According to PET-OMat-S+D3(BJ) (machine-learned potential), Hg2CdMgTe4(11-20) surface (No. 160) (11.5 Å thick layer) has a surface energy of 0.3 J/m2. At the LDA level, the (110) surface of LaYAgZn (F-43m) (12.9 Å film) (remark: doubtful: it includes the strain energy of another functional's geometry) shows a surface energy of 1.0 J/m2. According to PET-OMat-S (machine-learned potential), the (100) surface of Fe8Ni (I4/mmm) (8.4 Å film) has a surface energy of 2.6 J/m2. According to PBEsol+D3, BiTeS(010) surface (No. 12) (8.5 Å thick layer) (remark: doubtful: it includes the strain energy of another functional's geometry) has a surface energy of 0.6 J/m2. According to PET-MAD-S 1.6 (machine-learned potential), Pd5Pt(010) surface (No. 12) (12.4 Å thick layer) has a surface energy of 1.8 J/m2. At the HSE06 level, InCuAgMg(110) surface (No. 216) (9.2 Å thick layer) (remark: doubtful: it includes the strain energy of another functional's geometry) shows a surface energy of 0.8 J/m2. According to optB86b-vdW, the (100) surface of Pb3CdS4 (Imm2) (10.1 Å film) (remark: doubtful: it includes the strain energy of another functional's geometry) has a surface energy of 0.6 J/m2. At the r²SCAN level, Al3CuAu2Hf3(10-10) surface (No. 189) (5.8 Å thick layer) shows a surface energy of 2.0 J/m2. According to optB88-vdW, ilmenite-type zinc metasilicate(11-20) surface (No. 148) (9.5 Å thick layer) (remark: doubtful: it includes the strain energy of another functional's geometry) has a surface energy of 1.6 J/m2. According to PET-MAD-S 1.6 (machine-learned potential), SnCs2Cl4Br2(100) surface (No. 139) (3.8 Å thick layer) has a surface energy of 0.1 J/m2. According to SevenNet-0 (machine-learned potential), the (010) surface of CaPb2Te3 (Immm) (9.6 Å film) has a surface energy of 0.2 J/m2. According to HISS, the (10-10) surface of Mg4Au3In (R-3m) (4.1 Å film) (remark: doubtful: it includes the strain energy of another functional's geometry) has a surface energy of 0.9 J/m2.